gas-phase EI fragmentation RuCl2(CO)3 + e⁻ → [RuCl(CO)3]⁺ + Cl + 2e⁻ by r2SCAN-D4//ωB97X-D3(BJ) (remark: not checked against measurements) → thermochemical threshold energy at 0 K 11.13 eV
gas-phase dissociative electron attachment e⁻ + Ge(OH)(acac) → Ge(OH)⁻ + acac, acac: acetylacetonato by ωB97M-V//ωB97X-D3(BJ) (remark: not checked against measurements) → thermochemical threshold energy at 0 K 3.52 eV
the gas-phase dissociative electron attachment e⁻ + SnH2(NH3) → SnH(NH3)⁻ (as loosely held pieces) + H by CCSD(T)//ωB97X-D3(BJ) (remark: not checked against measurements) → thermochemical threshold energy at 0 K 2.00 eV
gas-phase dissociative electron attachment e⁻ + MoCl4(PMe3) → MoCl3(PMe3)⁻ + Cl by r2SCAN-D4//ωB97X-D3(BJ) (remark: not checked against measurements) → thermochemical threshold energy at 0 K 1.50 eV
the gas-phase dissociative ionization e⁻ + SiHMe3 → SiHMe2⁺ + CH3 + 2 e⁻ by r2SCAN-D4//ωB97X-D3(BJ) (remark: not checked against measurements) → thermochemical threshold energy at 0 K 10.40 eV
dissociative ionization of gaseous NbCl5(NH3) into NbCl4(NH3) + Cl⁺ + 2 e⁻ by electron impact by PBE0-D3(BJ)//ωB97X-D3(BJ) (remark: not checked against measurements) → thermochemical threshold energy at 0 K 15.94 eV
dissociative attachment process e + CaCl2 → Cl + CaCl⁻ in the gas phase by B2GP-PLYP-D3(BJ)//ωB97X-D3(BJ) (remark: not checked against measurements) → thermochemical threshold energy at 0 K 3.65 eV
the gas-phase dissociative ionization e⁻ + NHCl2 → NCl2 + H⁺ + 2 e⁻ by r2SCAN-D4//ωB97X-D3(BJ) (remark: not checked against measurements) → thermochemical threshold energy at 0 K 16.67 eV
the gas-phase dissociative electron attachment e⁻ + SiF(NCO) → Si(NCO) + F⁻ by PBE0-D3(BJ)//ωB97X-D3(BJ) (remark: not checked against measurements) → thermochemical threshold energy at 0 K 2.89 eV
electron-impact fragmentation of InF2(NH2) gas into the anion InF2⁻ and the cation NH2⁺ by CCSD(T)//ωB97X-D3(BJ) (remark: not checked against measurements) → thermochemical threshold energy at 0 K 10.86 eV
gas-phase dissociative ionization e⁻ + Cu(nacnac)(NH3) → Cu(NH3)⁺ + nacnac + 2 e⁻, nacnac: N,N'-dimethyl-2,4-pentanediiminato by ωB97M-V//ωB97X-D3(BJ) (remark: not checked against measurements) → thermochemical threshold energy at 0 K 9.41 eV
process e⁻ + C2HF5 → CF3⁻ + CHF2 (DEA, gas phase), parent molecule: pentafluoroethane by CCSD(T)//ωB97X-D3(BJ) (remark: not checked against measurements) → thermochemical threshold energy at 0 K 2.35 eV
gas-phase reaction e + CF3CHF → CF3CH⁺ + F + 2e with rearrangement of the fragment ion, parent molecule: 1,2,2,2-tetrafluoroethyl radical by B2GP-PLYP-D3(BJ)//ωB97X-D3(BJ) (remark: not checked against measurements) → thermochemical threshold energy at 0 K 12.76 eV
dissociative attachment process e + CrOF4 → F + CrOF3⁻ in the gas phase by PBE0-D3(BJ)//ωB97X-D3(BJ) (remark: not checked against measurements) → thermochemical threshold energy at 0 K -2.37 eV
gas-phase ion-pair formation e⁻ + Hf(NMe2)3(OH) → Hf(NMe2)3⁺ + OH⁻ + e⁻ by ωB97M-V//ωB97X-D3(BJ) (remark: not checked against measurements) → thermochemical threshold energy at 0 K 9.37 eV
dissociative ionization of gaseous SiHClBr2 into SiClBr2 + H⁺ + 2 e⁻ by electron impact by ωB97M-V//ωB97X-D3(BJ) (remark: not checked against measurements) → thermochemical threshold energy at 0 K 17.26 eV